Simulation summary

crystal	symmetry	functional	volume per atom [Å^3/atom]
SrMg4Pt	Pmma, #51	DFT (r2SCAN)	25
PuHfF7	P2_1, #4	DFT (r2SCAN)	17
Cu4Zn5Si	C2/m, #12	DFT (r2SCAN)	14
Ir5Ga6	Immm, #71	DFT (r2SCAN)	15
HgTeI	C2/m, #12	r²SCAN+rVV10	37
Ti5FeCo6	Immm	DFT (r2SCAN)	13
Ag5Au4Al	P-1, #2	DFT (r2SCAN)	17
Sc2Pd5Ag	Pbam, #55	DFT (r2SCAN)	16
La6Sn2N	Fm-3m, #225	DFT (r2SCAN)	30
Ag5Te4	I4/m, #87	DFT (r2SCAN)	25
NaScGa2Cl6	P2_1/c, #14	r²SCAN+rVV10	25
Cs3Ca2CdBr9	P-3m1, #164	r²SCAN+rVV10	35
Na3MnH8	I-42m, #121	DFT (r2SCAN)	9
TlAcTe2	R-3m, #166	r²SCAN+rVV10	40
C38H32F2N2Si2	P-1	r²SCAN+rVV10	10
Ba2AgAu2	C2/m, #12	DFT (r2SCAN)	31
Tl3Ac2UTe6	C2/m, #12	r²SCAN+rVV10	38
Mg4Ir7Sb6	Im-3m, #229	DFT (r2SCAN)	18
ScCr2VO6	R3, #146	r²SCAN+U	10
Pt4Zn3In	I4/mmm, #139	DFT (r2SCAN)	15
Sr3Ca5Mn7FeO24	Cm	r²SCAN+U	11
AgAu2Zn	Immm, #71	DFT (r2SCAN)	17
La2Ni2GaAl	Pm	DFT (r2SCAN)	20
Y5Ta2O12	C2/m	DFT (r2SCAN)	13